SrTiO<sub>3</sub> in P4mm | DFT (PBEsol) (remark: doubtful) | hole effective mass (harmonic mean over directions) 1.162 m_e
CoNiSi2Ge2 in R3m, 4 + 4 superlattice | MACE-MPA-0 (machine-learned potential) | mean atomic volume 14.3 A^3/atom
CdHg<sub>2</sub>Zn<sub>3</sub>Se<sub>6</sub> in Cm | PBE0@PBE | computed band gap 1.60 eV
SnSTe, nanosheet | r²SCAN+D3(BJ) | lattice parameter a 3.876 Å | average nearest-neighbour interatomic distance 2.726 Å | thickness d from the bottommost to the topmost atom 3.238 Å
Cd2ZnHgS2Se2 in R3m, 2 + 2 superlattice | DFT (PBE) | formation energy from the elements -0.53 eV per atom
TaNbCN in Pmm2, (2,2) superlattice | MACE-MPA-0 (machine-learned potential) | mean atomic volume 11.3 A^3/atom
MoSSe, nanosheet, bilayer, 180° twist, S on top of Se | vdW-DF-C09 | computed min. direct gap 1.108 eV
Sb<sub>2</sub>Se<sub>2</sub>Te, nanosheet, parallel-stacked bilayer, Se on top of Te | r²SCAN+D3(BJ) | lattice parameter a 4.103 Å | average nearest-neighbour interatomic distance 2.871 Å | thickness d from the bottommost to the topmost atom 16.97 Å | distance between the centres of the two layers 9.848 Å
Zn4TeSeS2 in P-4m2, 3:3 superlattice | DFT (PBE) (remark: doubtful) | hole effective mass (harmonic mean over directions) 0.339 m_e
Ag<sub>2</sub>YInTe<sub>4</sub> in I-4, (1,1) superlattice | DFT-LDA | formation energy from the elements -0.42 eV per atom
NbCr2RuCN in Pm, 2 + 2 superlattice | DFT-LDA | computed band gap 0.00 eV
CsK3Cd4Sb4 in P2/m | DFT (PBEsol) (remark: doubtful: it includes the strain energy of another functional's geometry) | formation energy from the elements -0.35 eV per atom
WNbMo2 in Fm-3m | PET-OMat-S (machine-learned potential) | formation energy from the elements -0.09 eV per atom
PdAuBi8 in C222 | DFT (PBEsol) | mean atomic volume 28.3 A^3/atom
In2MnNi in P4/mmm | DFT-LDA | total magnetic moment per atom 0.83 Bohr magnetons per atom
NiClBr, sheet, two layers, turned 180°, Cl over Br | MS2 | computed band gap 1.75 eV